Computed values

r²SCAN+U run on Sr₂CrNbO₆ (Fm3̄m, No. 225) (remark: has imaginary modes) finished: most imaginary phonon frequency = -89 cm-1, highest phonon frequency = 852 cm-1
r²SCAN and r²SCAN+rVV10 run on spinel Y₂CdSe₄ finished: electronic permittivity = 6.39, ionic permittivity = 7.07, refractive index = 2.53, birefringence = 0.000, reflectance below the gap = 0.188, electronic polarisability = 30.5 Å³ per formula unit
r2SCAN run on Ba3Rh2MoO9 (P63/mmc), at 600 K finished: lattice thermal conductivity = 2.4 W/(m K), isotopically pure lattice thermal conductivity = 2.4 W/(m K), lattice thermal conductivity in 100 nm grains = 2.1 W/(m K), lattice thermal diffusivity = 0.84 mm²/s, isochoric heat capacity = 2.87 MJ/(m³ K), heat capacity weighted anharmonic linewidth percent of frequency = 3.0
r²SCAN with spin–orbit coupling run on tetragonal double perovskite Sr₂GaSbO₆, hole carriers finished: Seebeck coefficient at 600 K (doping 1e+18 per cm³) = 792 μV/K, Seebeck coefficient at 600 K (doping 1e+19 per cm³) = 593 μV/K, Seebeck coefficient at 600 K (doping 1e+20 per cm³) = 395 μV/K, Seebeck coefficient at 600 K (doping 1e+21 per cm³) = 199 μV/K